At the r²SCAN level, an O atom (bonded to 2 In and 1 Ga; 2.88 Å from the defect) at an O vacancy holding one H (charge -1; as H on metal; the missing O was bonded to 3 In; nearest metals In at 1.4 Å, In at 2.1 Å, In at 2.3 Å, Zn at 2.9 Å and Zn at 3.3 Å) in amorphous mixed oxide of indium, gallium and zinc in the atomic proportions 4:2:3 (remark: not checked against measurements; a learned potential made the glass; it may ionize in a larger cell; metals trap two of the electrons, and in HSE06 such forms are almost never as stable as charge +1; without the cell's charged background, about 0.2 eV higher per unit of positive charge; with the core hole its sign may differ) shows an initial-state O 1s binding-energy shift (relative to its element's mean in the defect-free film) of -0.15 eV and an initial-state O 1s binding-energy shift (relative to the same atom without the defect) of -0.27 eV.

At the HSE06 ΔSCF on r²SCAN+rVV10 geometries level, a C atom (in C4H13N2OZr; bonded to 3 H and N; one of 4 alike) of the adsorbed product of the step O-Zr(NMe2)3* + H2O → O-Zr(NMe2)2(OH)* + HNMe2 (earlier: Zr(NMe2)4 binds at O-H and loses NMe2 as HNMe2) on surface-hydroxylated m-ZrO2(-111) (4.5 OH_br/nm²) (adsorbed at a surface density of 0.75 × 10¹⁴ per cm²) (remark: its lab check passed, but had no case like this; the product may have lower forms) shows a core-level C 1s binding energy (from the vacuum level of the adsorbate-free surface, calibrated to one measured line) of 290.11 eV.